| crystal | symmetry | case | theory | remark | ⁴⁷Ti anisotropic hyperfine coupling b (A∥ = a + 2b) [MHz] |
|---|---|---|---|---|---|
| MgO | Fm-3m | Ti on Mg's site next to a vacancy of Mg, charge -1, spin 1/2, about Cs symmetry, nucleus: Ti with 6 O at 1.95 to 2.17 Å, part of the defect and with the most spin | DD-PBE0 on HSE06 geometries | transition-metal guests' couplings missed their lab check; the orbital term is left out, and may be large | 17.9 |